First-principles data

MACE-MPA-0 (machine-learned potential) predicts that Ba2CaAl (P4mm) has a lowest optical phonon at the zone centre (negative if imaginary) of 42.23 cm⁻¹.